Simulation summary

amorphous InGaZnO4 (cooled at 3 K/ps), O atom (bonded to 1 In, 1 Ga and 1 Zn; 3.87 Å from the defect) at an O vacancy (charge +2; the missing O was bonded to 1 In, 1 Ga and 1 Zn; nearest metals Zn at 2.3 Å, Zn at 2.8 Å, Ga at 3.0 Å, Ga at 3.0 Å and In at 3.2 Å)
functional: DFT (r2SCAN)
remark: such values missed their lab check; a learned potential made the glass
¹⁷O C_Q: 5.65 MHz
EFG tensor asymmetry: 0.89